[TM] TiTa2Ba3O9 (P-3m1): density of states within about 0.4 eV of the Fermi level = 0.251 states/eV per atom
[DFT (r2SCAN)] SnLa2CaN (P4/mmm): density of states within about 0.4 eV of the Fermi level = 0.452 states/eV per atom
[BLYP] Al6ZrSc2 (P6/mmm): density of states within about 0.4 eV of the Fermi level = 0.385 states/eV per atom
[DFT-LDA] MgAg6Al (P4/mmm), Cd substituting for Al, 1 in 4: density of states within about 0.4 eV of the Fermi level = 0.286 states/eV per atom
[vdW-DF-cx] Sc3Cu4Sn2 (P31m), Fe substituting for Cu (9-fold site), 1 in 12: density of states within about 0.4 eV of the Fermi level = 0.681 states/eV per atom, spin polarisation near the Fermi level = -11.16 %, net spin moment of the cell = 3.009 μB, largest spin moment on one atom = 2.443 μB
[WC] Pd3Pt9Al4 (Amm2): density of states within about 0.4 eV of the Fermi level = 0.570 states/eV per atom
[r²SCAN+SOC] HgAgF6 (P-1), neutral native fluorine interstitial (F(i)), 32-atom cell: density of states within about 0.4 eV of the Fermi level = 0.205 states/eV per atom
[OFR2] Al3CuNi3Pt (P4mm): density of states within about 0.4 eV of the Fermi level = 0.430 states/eV per atom
[GAM] SrPt2Zn4 (P42/mnm): density of states within about 0.4 eV of the Fermi level = 0.302 states/eV per atom
[hybrid DFT (HSE06)] SnAgMg (I4/mmm), neutral boron interstitial (B(i)), 30-atom cell: density of states within about 0.4 eV of the Fermi level = 0.314 states/eV per atom
[GFN1-xTB (tight binding)] Ge2Si3C5 (P1), bismuth dopant on a germanium site (BiGe) (next to 1 C), 1 in 8: density of states within about 0.4 eV of the Fermi level = 0.154 states/eV per atom
[DFT (PBEsol)] Cu4LaAsP2 (P4/nmm), neutral native copper interstitial (Cu(i)), 32-atom cell: density of states within about 0.4 eV of the Fermi level = 0.173 states/eV per atom
[r²SCAN+SOC] Cu2C3S3 (P-1): density of states within about 0.4 eV of the Fermi level = 0.199 states/eV per atom
[hybrid DFT (HSE06)] CuAu3 (C2/m): density of states within about 0.4 eV of the Fermi level = 0.244 states/eV per atom
[BLYP] β-WB (Cmcm), molybdenum dopant on a tungsten site (MoW), 1 in 14: density of states within about 0.4 eV of the Fermi level = 0.389 states/eV per atom
[BEEF-vdW] Sn3MnV2Si3 (C2): density of states within about 0.4 eV of the Fermi level = 0.505 states/eV per atom, spin polarisation near the Fermi level = -20.81 %, largest spin moment on one atom = 1.677 μB
[MS0] AlTi17S18 (R3m): density of states within about 0.4 eV of the Fermi level = 0.293 states/eV per atom
[DFT (r2SCAN)] SnIrY (Pnma): density of states within about 0.4 eV of the Fermi level = 0.518 states/eV per atom
[HISS] Zr3GeN (Cmcm), carbon dopant on a nitrogen site (CN), 1 in 6: density of states within about 0.4 eV of the Fermi level = 0.345 states/eV per atom
[AM05] Ti3Cu4Ge2 (P31m): density of states within about 0.4 eV of the Fermi level = 0.548 states/eV per atom
[hybrid DFT (HSE06)] Mo3TaSi2Ge6 (Pm), titanium dopant on a molybdenum site (TiMo) (next to 5 Ge and 4 Si), 1 in 6: density of states within about 0.4 eV of the Fermi level = 0.267 states/eV per atom
[DFT-LDA] Nb4Ta2As3P3 (Imm2), neutral tantalum vacancy (VTa) (next to 2 As and 4 P), 48-atom cell: density of states within about 0.4 eV of the Fermi level = 0.411 states/eV per atom
[DFT (r2SCAN)] Sc4PAsSb2 (P2/m), selenium dopant on an arsenic site (SeAs), 1 in 4: density of states within about 0.4 eV of the Fermi level = 0.210 states/eV per atom
[BEEF-vdW] Ti3Zr5N8 (P4/mmm), tungsten dopant on a zirconium site (WZr) (site 1 of 3), 10% W: density of states within about 0.4 eV of the Fermi level = 0.412 states/eV per atom
[rev-vdW-DF2] PdCu4Sb (F-43m), neutral Cu vacancy, 24-atom cell: density of states within about 0.4 eV of the Fermi level = 0.434 states/eV per atom
[SG4] Sn2Cu2Mg2Sr (R-3m): density of states within about 0.4 eV of the Fermi level = 0.238 states/eV per atom
[DFT (r2SCAN)] In2Cu17 (R-3m), lead dopant on an indium site (PbIn), 1 in 4: density of states within about 0.4 eV of the Fermi level = 0.333 states/eV per atom
[rVV10] A15 Cr3Si, palladium dopant on a silicon site (PdSi), 1 in 8: density of states within about 0.4 eV of the Fermi level = 0.728 states/eV per atom
[DFT (PBEsol)] A15 Nb3Ge (Pm-3n), gadolinium dopant on a niobium site (GdNb), 1 in 24: density of states within about 0.4 eV of the Fermi level = 1.065 states/eV per atom, spin polarisation near the Fermi level = 0.00 %, net spin moment of the cell = 7.585 μB, largest spin moment on one atom = 6.885 μB
[DFT (PBEsol)] Ga2Zn2CaBa (P-3m1), neutral barium vacancy (VBa), 24-atom cell: density of states within about 0.4 eV of the Fermi level = 0.528 states/eV per atom
[hybrid DFT (HSE06)] AuPd3La2As4 (P-4m2): density of states within about 0.4 eV of the Fermi level = 0.286 states/eV per atom
[DFT (r2SCAN)] Ga6CoCa (P4/mmm): density of states within about 0.4 eV of the Fermi level = 0.404 states/eV per atom